Computed values

crystal	system	method	remark	log10 of the forward rate constant in s⁻¹ (200 °C)	log10 of the forward rate constant in s⁻¹ (300 °C)	log10 of the forward rate constant in s⁻¹ (400 °C)	log10 of the backward rate constant in s⁻¹ (300 °C, per site at unit coverages)
CHOH* → COH* + H* on the N-terminated ε-TaN(101̄1) surface	-	harmonic transition-state theory on RPBE//rev-vdW-DF2	-	7.5	8.6	9.3	3.6
reaction Ni(iPr-dad)* → Ni(CH3CH(CH3)NCHCHNC(CH3)CH3)* + H* on Ni/Si-terminated NiSi(111)	iPr-dad: 1,4-diisopropyl-1,4-diazabutadiene	harmonic transition-state theory on RPBE//rev-vdW-DF2	the barrier may be far too high, as the path may not begin at the reactant's lowest pose	4.1	5.7	6.7	7.0